{"compound": "NaAsCO", "space_group": "No. 160", "method": "MS2", "volume [Å³/atom]": 30.9}
{"compound": "VTaTiC₂", "space_group": "No. 160", "method": "PBEsol", "remark": "without LO-TO splitting", "highest zone-center phonon frequency [cm-1]": 684}